Calculated properties

r²SCAN-D4/SMD//B3LYP-D4 gives the aqueous reaction between the HF₂⁻ anion and Ge(OH)₃-F that breaks the Ge–F bond (3 additional explicit water molecules, 1 M etchant, associative mechanism) (remark: this method missed its lab check) a Gibbs energy barrier at 25 °C (largest rise from the reactants or any minimum reached first) of 25.9 kJ/mol and a log10 of the Eyring rate per bond in s⁻¹ (25 °C, 1 mol/L of etchant) of 8.3.
ωB97M-V/SMD//B3LYP-D4 gives acidic Y–O hydrolysis (cluster: Y(OH)₂(H₂O)-OY(OH)₂(H₂O), model for: Y₂O₃, etchant: aq. H₃O⁺) (3 extra explicit H2O, [etchant] = 1 M, hydrolysis pathway) (remark: this method missed its lab check; the metal has fewer neighbors than in many solids, so may react far more easily than its film; the metal may hold too few waters; ωB97M-V's barriers on metals are below measured ones; forms with a further bridge, which can be much lower, were left out) a Gibbs energy barrier at 25 °C (largest rise from the reactants or any minimum reached first) of 44.3 kJ/mol and a log10 of the Eyring rate per bond in s⁻¹ (25 °C, 1 mol/L of etchant) of 5.0.
PBE0-D3(BJ)/SMD//B3LYP-D4 gives the Br₂-induced oxidation in water of the Ga–As linkage in a GaCl₂(H₂O)–AsH₂ cluster representing GaAs (stepwise oxidative pathway, 1 M etchant, 3 added explicit waters) (remark: this method missed its lab check; the metal has fewer neighbors than in many solids, so may react far more easily than its film; the metal may hold too few waters; ωB97M-V's barriers on metals are below measured ones) a Gibbs energy barrier at 25 °C (largest rise from the reactants or any minimum reached first) of 5.8 kJ/mol and a log10 of the Eyring rate per bond in s⁻¹ (25 °C, 1 mol/L of etchant) of 11.8.
PBE0-D3(BJ)/SMD//B3LYP-D4 predicts that the aqueous cleavage of the Si-C bond of SiF3-CH2SiH3 (a cluster model of SiC or SiCO) by HF with H3O⁺ (explicit solvation by 3 extra waters, 1 molar etchant in preassociated form, associative channel) (remark: this method missed its lab check) has a Gibbs energy barrier at 25 °C (largest rise from the reactants or any minimum reached first) of 152.4 kJ/mol and a log10 of the Eyring rate per bond in s⁻¹ (25 °C, 1 mol/L of preassociated etchant) of -13.9.
ωB97M-V/SMD//B3LYP-D4 gives the aqueous oxidation of the Si-Si bond of Si(SiH3)F2-SiH3 (a cluster model of silicon) by H2O2 (4 further explicit waters, etchant at 1 mol/L, multistep oxidation) (remark: this method missed its lab check) a Gibbs energy barrier at 25 °C (largest rise from the reactants or any minimum reached first) of 58.9 kJ/mol, a log10 of the Eyring rate per bond in s⁻¹ (25 °C, 1 mol/L of etchant) of 2.5 and a log10 of the second-order Eyring rate constant per bond in L mol⁻¹ s⁻¹ (25 °C, dilute limit) of 2.5.
ωB97M-V/C-PCM//B3LYP-D4 gives the aqueous cleavage of the Si-O bond of Si(OH)3-OSi(CH3)3 (a cluster model of a silylated oxide or low-k film) by OH⁻ (3 further explicit waters, etchant at 1 mol/L, associative path) (remark: this method missed its lab check) a Gibbs energy barrier at 25 °C (largest rise from the reactants or any minimum reached first) of 48.7 kJ/mol and a log10 of the Eyring rate per bond in s⁻¹ (25 °C, 1 mol/L of etchant) of 4.3.
ωB97M-V/SMD//B3LYP-D4 predicts that the aqueous oxidation of the Si-Si bond of Si(SiH₃)₃-SiH₃ (a silicon cluster model) by H₂O₂ with F⁻ (multi-step oxidation pathway, 3 extra explicit waters, 1 mol L⁻¹ pre-associated etchant) (remark: this method missed its lab check) has a Gibbs energy barrier at 25 °C (largest rise from the reactants or any minimum reached first) of 86.8 kJ/mol and a log10 of the Eyring rate per bond in s⁻¹ (25 °C, 1 mol/L of preassociated etchant) of -2.4.
r²SCAN-D4/SMD//B3LYP-D4 predicts that the aqueous cleavage of the Si-N bond of Si(CH3)(OH)2-NHSiH3 (a cluster model of SiCN) by water (helped by NH3) (3 further explicit waters, etchant at 1 mol/L, associative path) (remark: this method missed its lab check; ωB97M-V's Si-N barriers are far below those from measured etch rates) has a Gibbs energy barrier at 25 °C (largest rise from the reactants or any minimum reached first) of 65.5 kJ/mol and a log10 of the Eyring rate per bond in s⁻¹ (25 °C, 1 mol/L of etchant) of 1.3.
LC-ωPBE-D3(BJ)/SMD//B3LYP-D4 predicts that the aqueous oxidation of the SiF₂-Si back bond at an edge site of an H-capped Si10 cluster modelling silicon (100), by H₂O₂ with HF (multi-step oxidation pathway, 3 extra explicit waters, 1 mol L⁻¹ pre-associated etchant) (remark: this method missed its lab check) has a Gibbs energy barrier at 25 °C (largest rise from the reactants or any minimum reached first) of 72.2 kJ/mol and a log10 of the Eyring rate per bond in s⁻¹ (25 °C, 1 mol/L of preassociated etchant) of 0.1.
DLPNO-CCSD(T)/CBS//B3LYP-D4 plus ωB97M-V/SMD solvation gives the aqueous cleavage of the Si-N bond of Si(OH)3-NHSiH3 (a cluster model of silicon nitride) by F⁻ (2 further explicit waters, etchant at 1 mol/L, associative path) (remark: this method missed its lab check; ωB97M-V's Si-N barriers are far below those from measured etch rates) a Gibbs energy barrier at 25 °C (largest rise from the reactants or any minimum reached first) of 51.5 kJ/mol and a log10 of the Eyring rate per bond in s⁻¹ (25 °C, 1 mol/L of etchant) of 3.8.
PBE0-D3(BJ)/SMD//B3LYP-D4 predicts that the aqueous cleavage of the Si-O bond of SiF-O at a corner of the prism Si6O9, on the edge between its two triangles, whose other corners bear H (a cluster model of SiO2) by water (competing associative path, not the lowest found, 3 extra explicit waters, pure water) (remark: this method missed its lab check) has a Gibbs energy barrier at 25 °C (largest rise from the reactants or any minimum reached first) of 62.7 kJ/mol.
PBE0-D3(BJ)/SMD//B3LYP-D4 gives the aqueous cleavage of the Si-O bond of Si(CH=CH2)(CH3)2-OSiH3 (a cluster model of a silylated oxide or low-k film) by acid hydrolysis with H3O⁺ (with 3 extra water molecules treated explicitly, 1 mol L⁻¹ etchant, direct pathway involving no adduct) (remark: this method missed its lab check; probably too high, as the hydronium must stay beside the bond) a Gibbs energy barrier at 25 °C (largest rise from the reactants or any minimum reached first) of 95.0 kJ/mol and a log10 of the Eyring rate per bond in s⁻¹ (25 °C, 1 mol/L of etchant) of -3.9.